{"compound": "La2AgAl7", "space_group": "P-4m2", "method": "DFT-r2SCAN", "shear modulus [GPa]": 42.6, "Young's modulus [GPa]": 108, "Poisson ratio": 0.26, "density [g/cm³]": 4.51, "hydrostatic bulk modulus [GPa]": 74.9, "universal anisotropy index": 0.13}
{"compound": "tetragonal AgPd12Zr3", "space_group": "P4/mmm, no. 123", "method": "DFT-r2SCAN", "shear modulus [GPa]": 73.7, "Young's modulus [GPa]": 194, "Poisson ratio": 0.31, "density [g/cm³]": 10.8, "hydrostatic bulk modulus [GPa]": 173, "universal anisotropy index": 0.43}
{"compound": "BaInMoF6", "space_group": "P-3", "method": "r²SCAN+U", "shear modulus [GPa]": 11.6, "Young's modulus [GPa]": 30.9, "Poisson ratio": 0.33, "density [g/cm³]": 4.82, "hydrostatic bulk modulus [GPa]": 19.4, "universal anisotropy index": 2.7}
{"compound": "tetragonal RuMg3Er2", "space_group": "P4/mmm, no. 123", "method": "DFT-r2SCAN", "shear modulus [GPa]": 33.7, "Young's modulus [GPa]": 83.8, "Poisson ratio": 0.24, "density [g/cm³]": 6.11, "hydrostatic bulk modulus [GPa]": 51.4, "universal anisotropy index": 1.3}
{"compound": "orthorhombic ordered Ta1.5Nb0.5Ru", "space_group": "Cmmm, no. 65", "method": "DFT-r2SCAN", "shear modulus [GPa]": 109, "Young's modulus [GPa]": 285, "Poisson ratio": 0.31, "density [g/cm³]": 14.2, "hydrostatic bulk modulus [GPa]": 245, "universal anisotropy index": 0.23}
{"compound": "monoclinic double perovskite WCoSr2O6", "method": "r²SCAN+U", "shear modulus [GPa]": 65.1, "Young's modulus [GPa]": 170, "Poisson ratio": 0.31, "density [g/cm³]": 6.83, "hydrostatic bulk modulus [GPa]": 149, "universal anisotropy index": 0.22}
{"compound": "rhombohedral Al8BC5", "space_group": "R-3m, no. 166", "method": "DFT-r2SCAN", "shear modulus [GPa]": 87.9, "Young's modulus [GPa]": 223, "Poisson ratio": 0.27, "density [g/cm³]": 2.88, "hydrostatic bulk modulus [GPa]": 159, "universal anisotropy index": 0.45}
{"compound": "chalcopyrite GaAgSe2", "method": "DFT-r2SCAN", "shear modulus [GPa]": 17.2, "Young's modulus [GPa]": 47.0, "Poisson ratio": 0.36, "density [g/cm³]": 5.60, "hydrostatic bulk modulus [GPa]": 57.3, "universal anisotropy index": 0.67, "experimental value": "density 5.84 g/cm³ (chalcopyrite, X-ray), bulk modulus 59.8 GPa (chalcopyrite)"}
{"compound": "MgIn4Bi2", "space_group": "Cmmm", "method": "r²SCAN+rVV10", "shear modulus [GPa]": 7.4, "Young's modulus [GPa]": 20.8, "Poisson ratio": 0.41, "density [g/cm³]": 7.63, "hydrostatic bulk modulus [GPa]": 37.6, "universal anisotropy index": 2.0}
{"compound": "monoclinic C10H16CdN6NiO2", "space_group": "C2/c, no. 15", "method": "r²SCAN+rVV10", "shear modulus [GPa]": 5.6, "Young's modulus [GPa]": 15.1, "Poisson ratio": 0.36, "density [g/cm³]": 1.90, "hydrostatic bulk modulus [GPa]": 15.4, "universal anisotropy index": 2.0}
{"compound": "Ba2SiO4", "space_group": "P21/m", "method": "DFT-r2SCAN", "shear modulus [GPa]": 18.9, "Young's modulus [GPa]": 48.7, "Poisson ratio": 0.29, "density [g/cm³]": 4.90, "hydrostatic bulk modulus [GPa]": 27.5, "universal anisotropy index": 2.9, "experimental value": "Ba2SiO4 (Pnma): density 5.4 g/cm³"}
{"compound": "rhombohedral Cu2PdMg2", "space_group": "R-3m, no. 166", "method": "DFT-r2SCAN", "shear modulus [GPa]": 35.8, "Young's modulus [GPa]": 95.3, "Poisson ratio": 0.33, "density [g/cm³]": 6.38, "hydrostatic bulk modulus [GPa]": 92.4, "universal anisotropy index": 3.9}
{"compound": "Cr3N2", "space_group": "I4/mmm", "method": "DFT-r2SCAN", "shear modulus [GPa]": 146, "Young's modulus [GPa]": 347, "Poisson ratio": 0.19, "density [g/cm³]": 6.14, "hydrostatic bulk modulus [GPa]": 187, "universal anisotropy index": 0.45}
{"compound": "Ir7Cu", "space_group": "Fm-3m", "method": "DFT-r2SCAN", "shear modulus [GPa]": 176, "Young's modulus [GPa]": 451, "Poisson ratio": 0.28, "density [g/cm³]": 20.9, "hydrostatic bulk modulus [GPa]": 346, "universal anisotropy index": 0.35}
{"compound": "orthorhombic CoHfB3", "space_group": "Cmcm, no. 63", "method": "DFT-r2SCAN", "shear modulus [GPa]": 210, "Young's modulus [GPa]": 499, "Poisson ratio": 0.19, "density [g/cm³]": 9.87, "hydrostatic bulk modulus [GPa]": 267, "universal anisotropy index": 0.06}
{"compound": "monoclinic MnOF", "space_group": "C2/m, no. 12", "method": "r²SCAN+U", "shear modulus [GPa]": 56.9, "Young's modulus [GPa]": 148, "Poisson ratio": 0.30, "density [g/cm³]": 4.46, "hydrostatic bulk modulus [GPa]": 110, "universal anisotropy index": 3.9}